F-decorated O vacancy near the interface of amorphous HfO₂ on amorphous InGaZnO₄, at a depth of 1.0 Å in amorphous InGaZnO₄ from interface 1
functional: hybrid DFT (HSE06)
remark: one site in one model; this method missed its lab check
isotropic part of the 115In hyperfine tensor at the atom with the largest spin, charge state 0: 5951.1 MHz